We ran TPSS on SrPdP (P63/mmc) and found that its heat of formation is -0.97 eV per atom. We ran PET-OMat-S (machine-learned potential) on Ga2AuZnBa (Imm2) and found that its bulk modulus B is 51 GPa.